Simulation summary

formula  case  functional  remark  quadrupole coupling eQVzz/h of ⁴⁵Sc [MHz]
ferroelectric orthorhombic HfO₂  Mg_Hf–Sc_Hf pair, charge 0, spin 1/2, about C1 symmetry, nucleus: Sc with 6 O at 2.02 to 2.26 Å, part of the defect, 4.17 Å from the atom with the most spin  DD-PBE0 on HSE06 geometries  not checked against measurements; a lower, rearranged state exists; the electron may be partly the host's own; the sign means little, as η is near 1  -18.3